Formula & Space group & System & Method & Remark & Result & experiment \\
\hline
Cd2 Cl1 Sb1 & P3m1, trigonal & - & PBEsol & - & V/N 29 Å^3/atom & - \\
CdS & F-43m & on the lattice of CdSe & PET-OMAD-S (machine-learned potential) & - & bulk modulus B 33 GPa & unstrained CdS (hexagonal, P63mc): bulk modulus 59 GPa (polycrystal, 293 K) \\
Al2 Ga3 In1 P6 & P-4m2, tetragonal & biaxially strained by -3% in the (110) plane, cell otherwise fixed & LDA & - & computed band gap 1.1 eV & - \\
Ge1 Sb2 Se4 & R-3m, rhombohedral & - & PBEsol & - & V/N 23 Å^3/atom & - \\
Al1 Cl3 & C2/m, monoclinic & biaxially strained by -2.25% in the (001) plane, cell otherwise fixed & PBE+D3(BJ) & - & static dielectric constant ε$_{0}$ 6 & - \\
Ag2 Co1 Cu1 & P-6m2, hexagonal & - & r²SCAN & - & magnetization M 0.5 μ_B/atom & - \\
Si1 Th1 & Pm-3m, cubic & - & MACE-MPA-0 (machine-learned potential) & - & formation energy -0.4 eV per atom & Si1 Th1 (Pnma): formation enthalpy -126 kJ/mol (298 K) \\
ordered Cd$_{0.5}$Zn$_{0.5}$Se$_{0.5}$Te$_{0.5}$ & R3m, rhombohedral & -1.2% (10-10) biaxial strain & Stillinger-Weber (force field) & - & softest optical mode frequency at q = 0 (negative if unstable) 68.86 cm^-1 & - \\
ordered SrZr$_{0.5}$Hf$_{0.5}$O$_{3}$ & P4mm, tetragonal & - & MACE-MPA-0 (machine-learned potential) & - & isotropic shear modulus μ (Hill approximation) 61.05 GPa; Young's modulus (Voigt–Reuss–Hill average) 160.2 GPa; energy difference ΔE with respect to the Amm2 phase -0.19 meV per atom & - \\
cubic HfO$_{2}$ & Fm-3m, cubic & - & HSE06@PBE & - & computed band gap 5.6 eV & HfO2 (phase not stated): band gap 5.8 eV (approximate value) \\
GeSi7C8 & P3m1 & - & PET-OMat-S (machine-learned potential) & - & isotropic shear modulus μ (Hill approximation) 178.5 GPa; Young's modulus (Voigt–Reuss–Hill average) 415.1 GPa; second-order elastic constant C$_{11}$ 467.2 GPa; second-order elastic constant C$_{12}$ 98.73 GPa; second-order elastic constant C$_{13}$ 48.90 GPa; second-order elastic constant C$_{33}$ 519.0 GPa & - \\
ordered Sn$_{0.8}$Ge$_{0.2}$SSe & P3m1, trigonal & - & PBE+D3(BJ) & - & formation energy -0.4 eV per atom & - \\
GeSc2Te4 & R-3m & - & LDA & - & computed band gap 0.4 eV & - \\
Ba2ZrTiO6 & P4/mmm & -2% biaxial strain in the (110) plane & r²SCAN & - & length of lattice vector a 5.765 Å; cell parameter along the c axis 4.044 Å; ρ 6.301 g/cm^3; mean NN distance 2.159 Å; distance from titanium to the closest atom in its first coordination shell 1.936 Å; longest center-to-vertex distance in the Ti coordination polyhedron 2.022 Å & - \\
YbSi & Cmcm & +3% biaxial strain in the (100) plane & r²SCAN & - & V/N 24 Å^3/atom & - \\
theta-TaN & P-6m2 & +2.4% uniaxial strain along [1-100], other dimensions held & revPBE & - & electronic density of states near the Fermi level (within about 0.2 eV) 0.029 states/eV per atom; energy difference ΔE with respect to the unstrained lattice 11.51 meV per atom; stress along the uniaxial loading direction (positive for tension) 13.89 GPa & - \\
Ge2 Sc2 Te5 & P-3m1, trigonal & - & rVV10 & - & computed band gap 0.7 eV & - \\
Co5 Re3 & Pmm2, orthorhombic & +2.4% (010) biaxial strain & PET-OMat-S (machine-learned potential) & - & energy difference ΔE with respect to the unstrained lattice 17.54 meV per atom; mean in-plane stress σ$_{∥}$ (positive = tensile) 8.870 GPa & - \\
ordered MoSe$_{1.75}$Te$_{0.25}$ & Cm, monoclinic & ε_[001] = +2%, uniaxial & HSE06@PBE & - & computed lowest direct bandgap 1.522 eV & - \\
As3 Ga1 In2 & Imm2, orthorhombic & - & vdW-DF2 & without LO-TO splitting & ω$_{max}$(Γ) 210 cm^-1 & - \\
inverse spinel MgGa$_{2}$O$_{4}$ & Imma, orthorhombic & ε_[010] = -0.8%, uniaxial & GFN1-xTB (tight binding) & - & V/N 11 Å^3/atom & - \\
ordered Hg$_{0.25}$Zn$_{0.75}$S$_{0.75}$Se$_{0.25}$ & P3m1, trigonal & ε_[1-100] = +3%, uniaxial & mBJ & - & electron band mass 0.25 m0 & - \\
C1 Fe1 Ru1 Se1 & - & atomically thin sheet & PBEsol & - & computed band gap 0.0 eV & - \\
ordered In$_{0.5}$Ga$_{0.5}$Te & I222, orthorhombic & -4.5% (001) biaxial strain & vdW-DF-C09 & - & energy difference ΔE with respect to the unstrained lattice 25.14 meV per atom; mean in-plane stress σ$_{∥}$ (positive = tensile) -3.180 GPa & - \\
B4 Sc1 Ta1 & Pmmm, orthorhombic & -1% (001) biaxial strain & PET-OMAD-S (machine-learned potential) & - & V/N 9 Å^3/atom & - \\
Ag1 Al1 & Pmmn, orthorhombic & - & RPBE & - & density of states at the Fermi level 0.247 states/eV per atom & - \\
Ag1 Hf2 & I4/mmm, tetragonal & - & r²SCAN & without LO-TO splitting & ω$_{max}$(Γ) 162 cm^-1 & - \\
ordered Zr$_{0.25}$Ti$_{0.75}$Si & Pmc2$_{1}$, orthorhombic & ordered, space group Pmc21, 40% unlike pairs & rSCAN & - & electronic density of states near the Fermi level (within about 0.4 eV) 0.359 states/eV per atom & - \\
K3Cu3As2 & R-3m & -3% biaxial strain in the (0001) plane & GLLB-SC & - & electron band mass 0.41 m0 & - \\
Cr1 Mo1 Nb1 & P3m1, trigonal & - & MACE-MPA-0 (machine-learned potential) & - & softest optical mode frequency at q = 0 (negative if unstable) 188.2 cm^-1 & - \\
Ge1 Nb1 Se8 Si1 Y1 & I-4m2, tetragonal & - & PBE & - & formation energy -0.6 eV per atom & - \\
Sn2GeSi & P3m1 & +3% uniaxial strain along [0001], other dimensions held & GFN1-xTB (tight binding) & - & energy difference ΔE with respect to the unstrained lattice 8.007 meV per atom; stress along the uniaxial loading direction (positive for tension) 2.990 GPa & - \\